First-principles data

- Zr2Ti2PbSb (No. 107): HSE06 (remark: without LO-TO splitting) highest optical phonon frequency at Γ 298 cm-1
- SrCaO4 (C2): r2SCAN (remark: without LO-TO splitting) highest optical phonon frequency at Γ 887 cm-1
- ordered Hg0.4Zn0.6Se0.8Te0.2 (No. 160), at p = 8 GPa: PBEsol (remark: without LO-TO splitting) highest optical phonon frequency at Γ 268 cm-1
- SrCaAu2Zn (Imm2), +2% uniaxial strain along [001], other dimensions held: r2SCAN (remark: without LO-TO splitting) highest optical phonon frequency at Γ 154 cm-1
- BeZn4Se3Te2 (No. 44): PET-OMat-S (machine-learned potential) (remark: without LO-TO splitting) highest optical phonon frequency at Γ 470 cm-1
- full-Heusler VRu2Si: LDA (remark: not the ground state; without LO-TO splitting) highest optical phonon frequency at Γ 309 cm-1
- Al4NSb3 (No. 121), uniaxial strain ∥ [110]: +3%: PBEsol (remark: without LO-TO splitting) highest optical phonon frequency at Γ 553 cm-1
- YVN2 (No. 194), lattice parameters set to YNbN2 values: PBEsol (remark: without LO-TO splitting) highest optical phonon frequency at Γ 609 cm-1
- L12 Pt3In: LDA (remark: without LO-TO splitting) highest optical phonon frequency at Γ 192 cm-1
- TiTaCu (No. 129), at p = 3 GPa: r2SCAN (remark: without LO-TO splitting) highest optical phonon frequency at Γ 267 cm-1
- AlB2-type ZrB2 (No. 191), under +4.5% shear between [0001] and [1-100]: optPBE-vdW (remark: without LO-TO splitting) highest optical phonon frequency at Γ 753 cm-1
- MnCo4Cd2In (Pmmm): PBEsol (remark: without LO-TO splitting) highest optical phonon frequency at Γ 268 cm-1
- ordered AgGa0.5Al0.5O2 (No. 58): PBEsol (remark: without LO-TO splitting) highest optical phonon frequency at Γ 711 cm-1
- PbZn3Se2Te2 (No. 160), lattice parameters set to HgZn3Se2Te2 values: r2SCAN (remark: without LO-TO splitting) highest optical phonon frequency at Γ 228 cm-1
- ZrPt5Sb (No. 123): HSE06 (remark: without LO-TO splitting) highest optical phonon frequency at Γ 216 cm-1
- C49-TiSi2, uniaxial strain ∥ [001]: +1.5%: r2SCAN (remark: without LO-TO splitting) highest optical phonon frequency at Γ 463 cm-1